[HSE06 ΔSCF] SiO2/Si(001), Si atom (bonded to 3 O at 1.61 to 1.63 Å and 1 S at 2.12 Å; bonded to the added S; 3.2 Å into the amorphous SiO2 from the interface) at a Si dangling bond (backed by three O) with added SH (charge 0; 3.3 Å into the amorphous SiO2 from the interface) in a stack (remark: atoms' shifts narrowly missed their lab check; one small model of the interface; the frozen core made Si's shifts 12% too large in test molecules; includes this model's interface dipole): core-level Si 2p binding-energy shift (relative to the mean line inside the Si without the defect) = 3.74 eV